| Crystal | Symmetry | Method | Result |
|---|---|---|---|
| CdTl₃K₃I₈ | R-3m | r2SCAN+rVV10 | principal component of the electric field gradient at the cadmium site -0.155 ×10²¹ V/m²; quadrupole asymmetry parameter for cadmium 0.00 |
| hydrogen (H) | Pa-3 | r2SCAN+rVV10 | principal component of the electric field gradient at the hydrogen site 3.26 ×10²¹ V/m²; quadrupole asymmetry parameter for hydrogen 0.00; unsigned quadrupole coupling constant (QCC) of H 0.225 MHz; H NQR frequency ν_NQR (highest line) 0.169 MHz |
| Pd₃NiZrHf₂As₄ | Pm | r2SCAN | principal component of the electric field gradient at the zirconium site -4.24 ×10²¹ V/m²; quadrupole asymmetry parameter for zirconium 0.37; unsigned quadrupole coupling constant (QCC) of Zr 18.0 MHz; Zr NQR frequency ν_NQR (highest line) 5.27 MHz; principal component of the electric field gradient at the nickel site -2.12 ×10²¹ V/m²; quadrupole asymmetry parameter for nickel 0.46 |
| Na₂DyWO₈P | Ibca | r2SCAN | principal component of the electric field gradient at the sodium site -1.62 ×10²¹ V/m²; quadrupole asymmetry parameter for sodium 0.45; unsigned quadrupole coupling constant (QCC) of Na 4.08 MHz; Na NQR frequency ν_NQR (highest line) 2.11 MHz; principal component of the electric field gradient at the tungsten site -11.6 ×10²¹ V/m²; quadrupole asymmetry parameter for tungsten 0.69 |
| SnPuCsSe₃ | P2₁/m | r2SCAN+rVV10 | principal component of the electric field gradient at the cesium site -7.23 ×10²¹ V/m²; quadrupole asymmetry parameter for cesium 0.30; unsigned quadrupole coupling constant (QCC) of Cs 0.600 MHz; Cs NQR frequency ν_NQR (highest line) 0.127 MHz; principal component of the electric field gradient at the tin site -11.8 ×10²¹ V/m²; quadrupole asymmetry parameter for tin 0.16 |
| FeV4O12 | P1 | r2SCAN+U | principal component of the electric field gradient at the iron site 2.22 ×10²¹ V/m²; quadrupole asymmetry parameter for iron 0.77 |
| FeCr₃Ta₄ | Pmmm | r2SCAN | principal component of the electric field gradient at the iron site 1.90 ×10²¹ V/m²; quadrupole asymmetry parameter for iron 0.19 |
| UBe₂Ba₂O₆ | R-3m | r2SCAN+U | principal component of the electric field gradient at the barium site 12.0 ×10²¹ V/m²; quadrupole asymmetry parameter for barium 0.00; unsigned quadrupole coupling constant (QCC) of Ba 68.3 MHz; Ba NQR frequency ν_NQR (highest line) 34.1 MHz; principal component of the electric field gradient at the beryllium site 1.22 ×10²¹ V/m²; quadrupole asymmetry parameter for beryllium 0.00 |
| Zr₂SiAsSe₂ | P-4m2 | r2SCAN+rVV10 | principal component of the electric field gradient at the arsenic site -15.7 ×10²¹ V/m²; quadrupole asymmetry parameter for arsenic 0.00; unsigned quadrupole coupling constant (QCC) of As 118 MHz; As NQR frequency ν_NQR (highest line) 59.1 MHz; principal component of the electric field gradient at the selenium site -3.03 ×10²¹ V/m²; quadrupole asymmetry parameter for selenium 0.31 |
| Y2TaB6 | P6/mmm | r2SCAN | principal component of the electric field gradient at the yttrium site -0.15 ×10²¹ V/m²; quadrupole asymmetry parameter for yttrium 0.00; principal component of the electric field gradient at the tantalum site 15.3 ×10²¹ V/m²; quadrupole asymmetry parameter for tantalum 0.00; unsigned quadrupole coupling constant (QCC) of Ta 1170 MHz; Ta NQR frequency ν_NQR (highest line) 251 MHz |
| SnScTlTe₃ | P2₁/m | r2SCAN+rVV10 | principal component of the electric field gradient at the tin site -7.89 ×10²¹ V/m²; quadrupole asymmetry parameter for tin 0.76 |
| VMg₄N₄ | P-1 | r2SCAN | principal component of the electric field gradient at the vanadium site -4.19 ×10²¹ V/m²; quadrupole asymmetry parameter for vanadium 0.39; unsigned quadrupole coupling constant (QCC) of V 5.27 MHz; V NQR frequency ν_NQR (highest line) 1.11 MHz |
| CuLiCO₃ | Ibca | r2SCAN | principal component of the electric field gradient at the lithium site 0.24 ×10²¹ V/m²; quadrupole asymmetry parameter for lithium 0.39; unsigned quadrupole coupling constant (QCC) of Li 0.232 MHz; Li NQR frequency ν_NQR (highest line) 0.119 MHz; principal component of the electric field gradient at the copper site -7.54 ×10²¹ V/m²; quadrupole asymmetry parameter for copper 0.05 |
| AlGaBaO₄ | C2 | r2SCAN | principal component of the electric field gradient at the barium site -13.1 ×10²¹ V/m²; quadrupole asymmetry parameter for barium 0.51; unsigned quadrupole coupling constant (QCC) of Ba 74.8 MHz; Ba NQR frequency ν_NQR (highest line) 39.0 MHz; principal component of the electric field gradient at the gallium site -3.19 ×10²¹ V/m²; quadrupole asymmetry parameter for gallium 0.80 |
| PdCu₂F₆ | C2/c | r2SCAN+U | principal component of the electric field gradient at the copper site -19.3 ×10²¹ V/m²; quadrupole asymmetry parameter for copper 0.33; unsigned quadrupole coupling constant (QCC) of Cu 103 MHz; Cu NQR frequency ν_NQR (highest line) 52.2 MHz |
| Nb₂ZnSe₄ | C2/m | r2SCAN | principal component of the electric field gradient at the zinc site -2.23 ×10²¹ V/m²; quadrupole asymmetry parameter for zinc 0.65; unsigned quadrupole coupling constant (QCC) of Zn 6.57 MHz; Zn NQR frequency ν_NQR (highest line) 1.84 MHz; principal component of the electric field gradient at the niobium site -2.20 ×10²¹ V/m²; quadrupole asymmetry parameter for niobium 0.26 |